DFT results

Within DFT-r2SCAN, Tm2TeO6 [P321] is found to have a modulus of rigidity (G) of 58 GPa and an elastic modulus of 153 GPa. LiYAu4 [F-43m] was studied in DFT (LDA), where its bulk elastic modulus equals 132 GPa. Within DFT-HSE06, K2Cu2HfTe4 [C222] is found to have a calculated band gap Eg of 1.95 eV. Within r2SCAN+rVV10, BaB2O4 [Pbcn] is found to have a modulus of rigidity (G) of 31 GPa and an elastic modulus of 80 GPa. In the lab, BaB2O4 (β, R3) shows a shear modulus of 11 GPa and a Young's modulus of 30 GPa. Within DFT-r2SCAN, Cs2LiAlAs2 [Ibam] is found to have a ΔEf of -0.78 eV/atom. Hf8In4N5 [P-3m1] was studied in DFT-r2SCAN, where its net magnetization equals 0.00 Bohr magnetons per atom. Within r2SCAN+rVV10, BaCu2ZrS4 [P222_1] is found to have a crystallographic density Dx of 4.04 g/cm3, an energy above the lowest-energy combination of other phases of 120 meV per atom and an atomization energy per atom of 4.93 eV/atom. HoPd2Sn [Fm-3m] was studied in DFT-r2SCAN, where its bulk elastic modulus equals 123 GPa.